Computed values

Y2Rh3Sn5 (space group Cmc21, #36)
functional: PBEsol
N(E) within ~0.4 eV of E_F: 0.434 states/eV per atom

BiAsSe3 (space group R3m, #160), two-dimensional structure, N = 2 layers
functional: r²SCAN
electron affinity: 4.97 eV

InAl5Sb6 (space group Pm), neutral Sb vacancy (site 5 of 6), 24-atom cell, from the pure elements
functional: PBEsol
E_f: 3.22 eV

Al2Ga2Se3S2 (space group Cm)
functional: r²SCAN
N(E) within ~0.4 eV of E_F: 0.201 states/eV per atom
energy of mixing ΔE_mix (reference states: Al4Se3S2 and Ga4Se3S2, both in space group C2/m): -41.90 meV per atom